DFT results

formula, symmetry, functional, shear modulus [GPa], Young's modulus [GPa]
hexagonal BiGaO5Y2, P-6m2, DFT (r2SCAN), 50, 135
PdCdAs, I4/mmm, DFT (r2SCAN), 26, 72
cubic Fe3Zn, Fm-3m, DFT (r2SCAN), 53, 143
orthorhombic Ba3LaSi4, Pmm2, DFT (r2SCAN), 21, 53
monoclinic F2Mg3O10S6Si4W3, Cm, r2SCAN+rVV10, 40, 101
SiOS, I-43m, DFT (r2SCAN), 11, 24
tetragonal Bi2CdLuPt2, I-42d, r2SCAN+rVV10, 35, 95
cubic La3NaO4, Pm-3m, DFT (r2SCAN), 60, 156